Q: What does HSE give for BeCN2 (P42/mmc, No. 131)?
A: The net spin moment is 0.00 μB per atom.

Task: estimate the r²SCAN result for Sr2Ir2Zn (Immm, No. 71).
Answer: net spin moment 0.00 μB per atom

Task: estimate the r2SCAN+U result for Fe2ClF5 (C2, No. 5).
Answer: net spin moment 0.00 μB per atom

Q: What does r2SCAN+U give for scheelite-type YCrO4 (remark: the magnetic order is undecided)?
A: The net spin moment is 0.00 μB per atom.

Q: What does r2SCAN+rVV10 give for Li2Ti2NbF15 (I4/m, No. 87)?
A: The net spin moment is 0.00 μB per atom.

Task: estimate the r2SCAN+rVV10 result for Mn4As2Te (R-3m, No. 166).
Answer: net spin moment 0.00 μB per atom

Task: estimate the r²SCAN result for SrBe3O4 (P-62c, No. 190).
Answer: net spin moment 0.00 μB per atom

Task: estimate the r2SCAN+rVV10 result for zinc-blende ZnSe (F-43m).
Answer: net spin moment 0.00 μB per atom

Q: What does HSE06+D3 give for CsAuO (I4/mmm, No. 139)?
A: The net spin moment is 0.00 μB per atom.

Task: estimate the r2SCAN+U result for trirutile NiTa2O6.
Answer: net spin moment 0.00 μB per atom

Q: What does r2SCAN+rVV10 give for Cs4HgBi2 (R-3m, No. 166)?
A: The net spin moment is 0.00 μB per atom.

Task: estimate the r²SCAN result for FeCo3Pt (Cm).
Answer: net spin moment 1.80 μB per atom

Q: What does GGA-PBE give for AcAu2 (P6/mmm)?
A: The net spin moment is 0.00 μB per atom.

Q: What does r²SCAN give for Hf2IrGe (Pmn21, No. 31)?
A: The net spin moment is 0.00 μB per atom.

Q: What does HSE give for LiYSiO4 (I-4)?
A: The net spin moment is 0.00 μB per atom.

Task: estimate the r²SCAN result for FeO (P4/nmm).
Answer: net spin moment 0.00 μB per atom

Q: What does r²SCAN give for Mg2RhGa (F-43m)?
A: The net spin moment is 0.00 μB per atom.

Q: What does r2SCAN+rVV10 give for TlSi2BTe6 (P1, No. 1)?
A: The net spin moment is 0.00 μB per atom.

Q: What does GGA-PBE give for SrAu5 (P6/mmm, No. 191)?
A: The net spin moment is 0.00 μB per atom.

Q: What does r²SCAN give for Ba3GaSnH5 (R3m)?
A: The net spin moment is 0.00 μB per atom.

Task: estimate the HSEsol result for ordered CsMg0.5Hg0.5F3 (Fm-3m, No. 225).
Answer: net spin moment 0.00 μB per atom

Task: estimate the r2SCAN+rVV10 result for cubic PbMnO3.
Answer: net spin moment 0.00 μB per atom

Q: What does GGA-PBE give for Li4YAl8 (I4/mmm)?
A: The net spin moment is 0.00 μB per atom.

Task: estimate the r²SCAN result for Co3W4N8 (P63/mmc, No. 194).
Answer: net spin moment 0.00 μB per atom

Task: estimate the r²SCAN result for V3Cr3Si2 (R32, No. 155).
Answer: net spin moment 0.00 μB per atom

Q: What does r²SCAN give for RaCa(CO3)F2 (P63/mmc, No. 194)?
A: The net spin moment is 0.00 μB per atom.

Q: What does GGA-PBE give for BeCdP2Se (P21/c, No. 14)?
A: The net spin moment is 0.00 μB per atom.

Task: estimate the r²SCAN result for Sc2MnCo4Al (P4/mmm).
Answer: net spin moment 0.00 μB per atom

Task: estimate the r²SCAN result for Hf2TiN4 (R3m).
Answer: net spin moment 0.00 μB per atom

Q: What does GGA-PBE give for RbEuGdF6 (P-3)?
A: The net spin moment is 0.00 μB per atom.

Q: What does r2SCAN+U+rVV10 give for Cs2V2HCl5 (Amm2)?
A: The net spin moment is 0.00 μB per atom.

Q: What does r²SCAN give for K2NiH6 (P-3m1, No. 164)?
A: The net spin moment is 0.00 μB per atom.